Computed values

At the MACE-MPA-0 (machine-learned potential) level, fluorite-type SnO$_{2}$ shows a structural energy difference relative to the Pbcn form of 201.5 meV/atom.
At the MS1 level, cubic TiO$_{2}$ (space group Fm$\bar{3}$m) shows a structural energy difference relative to the Pbcn form of 248.0 meV/atom.